Within ωB97M-V//ωB97X-D3(BJ), gaseous PtF6 (name: platinum hexafluoride) is found to have a F-centred 2p character of the orbital holding the additional electron in the structurally relaxed anion of 52 %, a Pt-centred 5d character of the orbital holding the additional electron in the structurally relaxed anion of 46 % and an RMS radius of the excess-electron orbital in the relaxed anion of 1.6 angstrom. Within ωB97M-V//ωB97X-D3(BJ), gaseous SeF5 (name: selenium pentafluoride) is found to have a F-centred 2p character of the orbital holding the additional electron in the structurally relaxed anion of 65 %, a Se-centred 4s character of the orbital holding the additional electron in the structurally relaxed anion of 19 %, a Se-centred 4p character of the orbital holding the additional electron in the structurally relaxed anion of 14 % and an RMS radius of the excess-electron orbital in the relaxed anion of 1.8 angstrom.